Simulation summary

* monoclinic CsK₃Au₂Sb₂ (Pm): DFT (LDA) (remark: doubtful: it includes the strain energy of another functional's geometry) energy of formation -0.49 eV per atom
* L12 NiAu₃ (Pm3̄m): WC energy of formation 0.10 eV per atom
* cubic lithium nitride (Li₃N) (Pm3̄m): DFT (LDA) energy of formation -0.50 eV per atom [lab value: Li3N (P6/mmm): formation enthalpy -165 kJ/mol (298 K)]
* Pb2AlTaO6 (Fm-3m): DFT (r2SCAN) energy of formation -2.47 eV per atom